DFT results

- amorphous SiO2 with 4.1 F/nm², ligand transfer F* + GaCl3 → Cl* + GaFCl2, which hands Cl to a top Si atom (originally bonded to 3 O and 1 F), 1.45 nm² surface cell: RPBE//r2SCAN+rVV10 (remark: not checked against measurements; one patch of a glass that a learned potential made; the surface is metastable, as it has a lower form) adsorption energy before reaction (negative if bound) 0.22 eV, reaction energy (from the separated reactants to the separated products) 0.85 eV, reaction energy (from the separated reactants to the adsorbed products, before desorption) 1.53 eV, desorption energy of the gaseous product -0.68 eV
- β-phase Si3N4(0001) at coverages of 6.0 NH2 nm⁻² and 6.0 NH nm⁻², reaction Si-N-H* + Ti(NMe2)4 → Si-N-Ti(NMe2)3* + HNMe2 (next cycle's ligand exchange; following N-H* + SiCl4 → N-SiCl3* + HCl and then N-SiCl3* + NH3 → N-SiCl2(NH2)* + HCl and then N-SiCl2(NH2)* + NH3 → N-SiCl(NH2)2* + HCl and then N-SiCl(NH2)2* + NH3 → N-Si(NH2)3* + HCl; the grafted Si is bonded to one NH of the surface), 1.50 nm² supercell: HSE06-D3(BJ)//r2SCAN+rVV10 (remark: not checked against measurements) adsorption energy before reaction (negative if bound) -0.78 eV, reaction energy (from the separated reactants to the separated products) -0.63 eV, reaction energy (from the separated reactants to the adsorbed products, before desorption) -0.36 eV